[r²SCAN+rVV10] Ru(0001) slab with an ordered (2×2) overlayer of O adatoms in threefold hcp positions (¼ monolayer), surface Ru atom (bonded to H, O and 9 Ru; 1.1 Å below the adsorbate-free surface's top heavy atom; one of 2 alike) beside reacted SiH2(NHtBu)2 (split into C8H20N2Si (on O and Ru) and 2 × H (on Ru)), adsorbate coverage of 0.57 per nm² (remark: other products may be lower): internuclear distance of the ruthenium-hydrogen bond = 1.87 Å, internuclear distance of the ruthenium-oxygen bond = 2.01 Å, Ru-Ru bond length (min) = 2.60 Å, Ru-Ru bond length (max) = 2.84 Å